According to HSE06 ΔSCF on r²SCAN+rVV10 geometries, a Cl atom (in Cl3Zr; bonded to Zr; one of 2 alike) of the adsorbed product of the step O-H* + ZrCl4 → O-ZrCl3* + HCl on β-phase Ga2O3 (010) facet with a hydroxyl layer of 5.8 terminally bound and 5.8 bridge-bonded OH per nm² (0.73 nm⁻² coverage) (remark: not checked against measurements; the product may have lower forms) has a ΔBE(Cl 2p3/2) vs. Cl bonded to Zr in ZrCl4(g) of -2.71 eV.
According to CCSD(T)//ωB97X-D3(BJ), the gas-phase dissociation Sb(SiMe3)Cl2 → SbCl2 + SiMe3 (remark: not checked against measurements) has an energy required to break the bond at T = 0 K of 2.54 eV.
According to HISS, an Al vacancy near the interface of pseudomorphic Al0.25Ga0.75N on GaN(0001) (1.0 Å into the Al0.25Ga0.75N from interface 2, the N face, (000-1), of GaN against Al0.25Ga0.75N, at a site bonded to 4 N) (remark: one site in one model; the defect moves or rebonds away from this site; the same calculation in HSE06 missed its lab check) has an ε(+4/+3) − E_VBM, GaN of 0.22 eV and an ε(+3/0) − E_VBM, GaN of 1.09 eV.
At the DD-PBE0 on HSE06 geometries level, the beryllium–lithium complex (Be_Al–Li_Al) in wurtzite AlN (P6_3mc) (charge -1, spin 1, about C1 symmetry, nucleus: Al with 4 N at 1.87 to 1.91 Å, 4.58 Å from the atom with the most spin) (remark: the isotropic part lacks core polarization) shows an a_iso(²⁷Al) of -12.9 MHz and a b(²⁷Al) = (A_∥ − A_iso)/2 of 0.49 MHz.
At the RPBE//r²SCAN+rVV10 level, the reaction N-SiH2(NEt2)* + NH2 → N-SiH2(NEtCHMe)* + NH3 (hydrogen abstraction by a radical; following N-H* + SiH2(NEt2)2 → N-SiH2(NEt2)* + HNEt2; the grafted Si is bonded to one NH of the surface) on β-Si3N4(0001) with respective NH2 and NH surface densities of 6.0 and 6.0 nm⁻² (calculated in a cell of 1.50 square nanometers) (remark: not checked against measurements) shows an activation energy E_a measured from the adsorbed state of 0.01 eV, a ΔE‡ relative to separated reactants of -0.05 eV, a reverse barrier from the adsorbed products of 0.87 eV and an overall energy barrier including desorption (largest rise from any state to a subsequent one) of 0.03 eV.
According to r2SCAN, cubic NiAl (Pm-3m) (tensile axis ∥ [210], all other σ_ij = 0) has a volumetric strain at a tensile strain of 1% of 0.3 %, a volumetric strain at a tensile strain of 2.5% of 0.8 %, a volumetric strain at a tensile strain of 5% of 1.5 %, a volumetric strain at a tensile strain of 7.5% of 2.1 %, a volumetric strain at a tensile strain of 10% of 2.7 % and a volumetric strain at a tensile strain of 12.5% of 3.2 %.
At the rev-vdW-DF2//r²SCAN+rVV10 level, the reaction O-H* + O-Zr(C5H5)(NMe2)2* → (O)2Zr(C5H5)(NMe2)* + HNMe2 (later ligand exchange; following O-H* + ZrCp(NMe2)3 → O-Zr(C5H5)(NMe2)2* + HNMe2; the grafted Zr is bonded to one O of the surface; one surface proton has also moved) on amorphous Ta2O5 with 4.7 OH per nm² (1.27 nm² cell) (remark: not checked against measurements; one patch of a glass that a learned potential made; the starting surface has a lower form) shows an energy of reaction to the separated products of -0.03 eV, an E_rxn to the isolated products, best site sampled of -0.40 eV, an energy of reaction to the adsorbed products (desorption not included) of -0.80 eV and a desorption energy of the gas-phase product of 0.77 eV.
According to PBEsol ΔSCF on r²SCAN+rVV10 geometries, a surface O atom (bonded to H and Si, and to Mn of the adsorbate; donating an H bond to O; 0.1 Å above the adsorbate-free surface's top heavy atom) beside the adsorbed product of the step O-Mn(EtCp)* + HCOOH → O-Mn(O2CH)* + EtCpH (earlier: Mn(EtCp)2 binds at O-H and loses EtCp as EtCpH) on (101)-oriented α-cristobalite SiO2 with a single-silanol surface concentration of 4.9 × 10¹⁴ cm⁻² (0.61 nm⁻² coverage) (remark: its lab check passed, but had no case like this; the product may have lower forms) has a binding energy E_b of the oxygen 1s level with respect to the vacuum level of the surface without adsorbates (calibrated to one measured line) of 537.86 eV and an O 1s BE shift from the substrate signal of -0.08 eV.
At the r²SCAN on HSE06 geometries level, the tellurium–vacancy complex (Te_As–V_Ga) in zinc-blende GaAs (F-43m) (-1 charge state, S = 1/2, symmetry close to Cs) (remark: sensitive to the k-mesh) shows a total arsenic spin population of 0.86 electrons, a total gallium spin population of 0.13 electrons and a total tellurium spin population of 0.01 electrons.
According to r2SCAN, a substitutional oxygen impurity at the sulfur site in molybdenite (MoS2) (P6_3/mmc) (2H polytype, at the measured lattice, charge 0, C3v symmetry, local vibrational mode: the highest of 3) has a change in harmonic vibrational frequency upon ¹⁸O labeling of the ¹⁶O atom of the defect of -26.0 cm^-1.
At the CCSD(T) with a fixed core hole on r²SCAN+rVV10 geometries level, a C atom (bonded to 3 H and C; one of 2 alike) of gaseous isopropylamine (iPrNH2) (one molecule in free space) shows a C 1s core-level shift with respect to C bound to 4 H atoms in gaseous CH4 of -0.38 eV.
At the HSE06 level, a substitutional palladium impurity at the silicon site in 4H-SiC (4H polytype, charge -1, spin 3/2, on the hexagonal site of Si, about C3v symmetry, nucleus: Si with 4 C at 1.87 to 1.89 Å, 6.18 Å from the atom with the most spin, mean of 3 alike) (remark: the isotropic part lacks core polarization) shows a smallest-magnitude principal value of the ²⁹Si hyperfine tensor of -2.02 MHz, a ²⁹Si A-tensor principal component of second-largest magnitude of -2.03 MHz and a ²⁹Si HF tensor principal value A_ii (largest in magnitude) of -2.60 MHz.
At the r²SCAN+rVV10 level, the removal of one surface atom as RhI3(g) on Rh(111) + 4.0 I/nm² (adsorbed on the bare surface) (simulation cell with a 0.75 nm² cross-section parallel to the surface) (remark: not checked against measurements; an upper bound; its electronic state is in doubt; r2SCAN+rVV10's magnetism here may be an artefact) shows an E_removal (easiest site found, any ligands from the surface) of 9.82 eV.
At the HSE06 level, Cu_Ga-H complex near the a-SiO2/a-InGaZnO4 interface (z = 2.8 Å into amorphous InGaZnO4, with z = 0 at interface 1) (remark: one site in one model; a broken-symmetry spin state) shows a total spin magnetic moment (q = +3) of 0.00 μ_B and a largest Hirshfeld-projected spin on any one atom, an Cu atom, charge state +3 of 0.24 μ_B.
At the optB88-vdW//rev-vdW-DF2 level, the reaction Pt(CH3)2(CO)2(g) + HCHO(g) → Pt(s) + 3 CO(g) + 2 CH4(g) (remark: this method missed its lab check, putting depositions too far uphill) shows a ΔE_elec of reaction of -0.44 eV, a reaction free energy at 200 °C with each gas at 1 bar of -2.35 eV, a reaction free energy at 300 °C with each gas at 1 bar of -2.72 eV and a reaction free energy at 400 °C with each gas at 1 bar of -3.07 eV.
At the r2SCAN level, a substitutional molybdenum impurity at the aluminum site in α-Al2O3 (net magnetization 3 μB (q = 0), 2 μB (q = -1)) (remark: this method missed its lab check) shows an E(0/-) - E_VBM of 5.98 eV and an E_CBM - E(0/-) of 1.17 eV.
According to rev-vdW-DF2, the reaction Hf(N(CH3)2)4(g) + SiH4(g) → HfSi(s) + 4 CH3NCH2(g) + 4 H2(g) (remark: this method missed its lab check, putting depositions too far uphill) has a ΔE_elec of reaction of 4.87 eV, a reaction free energy at 200 °C with each gas at 1 bar of 0.36 eV, a reaction free energy at 300 °C with each gas at 1 bar of -0.43 eV and a reaction free energy at 400 °C with each gas at 1 bar of -1.22 eV.
According to HSE06-D3(BJ)//r²SCAN+rVV10, the reaction Hf(OiPr)* + 3 F* → Hf vacancy + HfF3(OiPr)(g) at a top Hf atom (originally bonded to 6 F; already out on the surface, 6.3 Å from its lattice site) on fluorinated (-111) surface of monoclinic HfO2 with 18.3 F atoms per nm² (restructured surface, 1.31 nm² supercell) (remark: not checked against measurements; a state may be metastable; the surface has many rebuilt forms, and lower ones may exist; the surface is metastable, as it has a lower form) has a desorption energy of the volatile etch product of 2.57 eV.
According to transition-state theory on HSE06-D3(BJ)//r²SCAN+rVV10 with a ωB97M-V cluster correction, the reaction Ge2H6(g) → GeH3* + GeH3* (dissociative adsorption) at the two atoms of one dimer (bare Si and bare Si) on otherwise H-covered Si0.25Ge0.75(001)-2×1, strained to the lattice of Si (−3.0%) (2.36 nm² cell) (remark: r2SCAN+rVV10 missed its lab check on barriers; a lower path may exist; one random arrangement of the alloy) has a lg(r/s⁻¹) per free surface site, gas → TS, 1 Torr, 300 °C of 1.0, a lg(r/s⁻¹) per free surface site, gas → TS, 1 Torr, 400 °C of 1.1, a lg(r/s⁻¹) per free surface site, gas → TS, 1 Torr, 500 °C of 1.1, a common logarithm of the rate constant in s⁻¹ for the adsorbed reactant to cross the barrier at 300 °C of 6.7, a common logarithm of the rate constant in s⁻¹ for the adsorbed reactant to cross the barrier at 400 °C of 7.5 and a common logarithm of the rate constant in s⁻¹ for the adsorbed reactant to cross the barrier at 500 °C of 8.1.
According to r²SCAN+rVV10//rev-vdW-DF2, IrF6(a) → IrF5(a) + F(a) on the Ir(211) surface with a preadsorbed hydrogen density of 5.5 atoms/nm² (1.09 nm² of surface per periodic cell) (remark: the same calculation in rev-vdW-DF2 missed its lab check on clean surfaces' barriers; it binds differently on the clean surface) has a transition-state destabilization relative to the clean surface, both energies referenced to the gas (positive = less stable) of 1.10 eV.
According to ωB97M-V//r²SCAN+rVV10, the ligand transfer F* + Zn(C2H5)2 → C2H5* + ZnF(C2H5), which hands C2H5 to a top Al atom (originally bonded to 5 F) on α-AlF3(01-12) at its fivefold site (1.92 nm² cell) (remark: r2SCAN+rVV10 missed its lab check on barriers; a lower path may exist) has an E_a from the adsorbed state of 0.64 eV, an energy of the transition state relative to the isolated reactants of -0.68 eV and a reverse barrier from the adsorbed products of 0.04 eV.
At the LAK on r²SCAN geometries level, an In atom (bonded to 6 O at 2.17 to 2.28 Å) in amorphous In-Zn oxide (In:Zn = 5:1) (defect-free, quenched sample 6) (remark: such values missed their lab check, which had only other elements; a learned potential made the glass) shows a quadrupole coupling constant C_Q of ¹¹⁵In of 129 MHz.
At the HISS level, the oxygen–sulfur complex (O_N–S_N) in wurtzite GaN (net magnetization 1 μB (q = +1), 0 μB (q = 0)) (remark: one charge is never the lowest (negative U); the pair isn't bound at some charges; this method missed its lab check) shows an E(+/0) - E_VBM of 3.31 eV and an E_CBM - E(+/0) of 0.75 eV.
According to r2SCAN, a Ga atom (bonded to 5 O; 2.66 Å from the defect) at interstitial H (charge -1; as a hydroxyl; nearest metals Ga at 2.4 Å, In at 2.4 Å, Ga at 2.5 Å, Zn at 2.6 Å and Ga at 2.7 Å) in a-InGaZnO (In:Ga:Zn = 1:4:1) (remark: such values missed their lab check; a learned potential made the glass; metals trap two of the electrons, and in HSE06 such forms are almost never as stable as charge +1) has a ⁷¹Ga NMR quadrupolar coupling parameter C_Q of -12.7 MHz and a quadrupolar asymmetry parameter η_Q of 0.83.